ordered In0.4Al0.6As0.2Sb0.8 (No. 160)
functional: PET-MAD-S 1.6 (machine-learned potential)
E_f: -0.28 eV/atom

Cd3Zn3S2Te4 (No. 156)
functional: PET-OMat-S (machine-learned potential)
E_f: -0.48 eV/atom

C16H8S3 (No. 19)
functional: r2SCAN+D3(BJ)
E_f: 0.02 eV/atom

HgPb2SnTe4 (No. 10)
functional: DFT (PBEsol)
E_f: -0.25 eV/atom

Ca2MgSi2O7 (P-421m)
functional: DFT-LDA
remark: doubtful: it includes the strain energy of another functional's geometry
E_f: -3.25 eV/atom
experiment: formation enthalpy -3877.2 kJ/mol (akermanite, 298 K)

calcium metaborate (No. 87)
functional: DFT (PBEsol)
E_f: -2.67 eV/atom
experiment: CaB2O4 (Pbcn): formation enthalpy -2031 kJ/mol (298 K)

silica (No. 12)
functional: DFT (PBEsol)
E_f: -2.84 eV/atom
experiment: SiO2 (alpha, P3121): formation enthalpy -910.94 kJ/mol, or -3.1471 eV/atom (298 K)

CsCuC2 (No. 131)
functional: DFT (PBEsol)
E_f: 0.36 eV/atom

RuCuZn2 (No. 166)
functional: vdW-DF3-opt2
remark: doubtful: it includes the strain energy of another functional's geometry
E_f: 0.02 eV/atom

ordered In0.4Sc0.2Al0.4N (No. 119)
functional: PET-OMAD-S (machine-learned potential)
E_f: -0.87 eV/atom

ordered Mg0.75Hg0.25Te0.25Se0.75 (No. 46)
functional: PBEsol+D3(BJ)
remark: doubtful: it includes the strain energy of another functional's geometry
E_f: -0.83 eV/atom

Ta2VFe3 (P63/mmc)
functional: AM05
remark: doubtful: it includes the strain energy of another functional's geometry
E_f: -0.24 eV/atom

ordered BaCaZnAs0.5P0.5Bi (No. 8)
functional: r2SCAN meta-GGA
E_f: -1.02 eV/atom

Sr6N2BiP (No. 225)
functional: r2SCAN meta-GGA
E_f: -1.03 eV/atom

PbMg4SSe4 (No. 160)
functional: DFT (PBEsol)
E_f: -1.13 eV/atom

Ba2Bi2O5 (No. 14)
functional: SCAN
E_f: -2.09 eV/atom

LuVAsO (No. 51)
functional: SCAN+rVV10
remark: doubtful: it includes the strain energy of another functional's geometry
E_f: -1.93 eV/atom

ZrNbCrC (P-6m2)
functional: r2SCAN meta-GGA
E_f: -0.04 eV/atom

Rh2Mg3 (No. 164)
functional: HSE06 hybrid DFT
E_f: -0.42 eV/atom

LiBGeS4 (No. 82)
functional: MS0
E_f: -0.72 eV/atom

Hf6Sb2As (No. 189)
functional: rev-vdW-DF2
remark: doubtful: it includes the strain energy of another functional's geometry
E_f: -0.52 eV/atom

Sc6ZnAl5 (No. 65)
functional: r2SCAN meta-GGA
E_f: -0.48 eV/atom

ordered PbS0.625Se0.125Te0.25 (No. 10)
functional: r2SCAN meta-GGA
E_f: -0.61 eV/atom

HfSn2PtSe8 (No. 156)
functional: r2SCAN meta-GGA
remark: doubtful: it includes the strain energy of another functional's geometry
E_f: -0.71 eV/atom

LiRuPb2O6 (No. 146)
functional: DFT-LDA
remark: doubtful: it includes the strain energy of another functional's geometry
E_f: -1.52 eV/atom

VTaMoIr (No. 216)
functional: RPA@PBEsol
remark: doubtful: it includes the strain energy of another functional's geometry
E_f: -0.38 eV/atom

C26H12Cl4GaSe14 (No. 11)
functional: TM
remark: doubtful: it includes the strain energy of another functional's geometry
E_f: 0.11 eV/atom

MgSbTe2I (No. 12)
functional: r2SCAN meta-GGA
E_f: -0.66 eV/atom

BeZn3Se2Te2 (Pmm2)
functional: SevenNet-l3i5 (machine-learned potential)
E_f: -0.57 eV/atom

YSeO3F (No. 2)
functional: SevenNet-l3i5+D3(BJ) (machine-learned potential)
E_f: -2.44 eV/atom

Sc2SbSe (No. 166)
functional: GAM
E_f: -0.70 eV/atom

NbIrSi (No. 74)
functional: DFT (PBEsol)
E_f: -0.72 eV/atom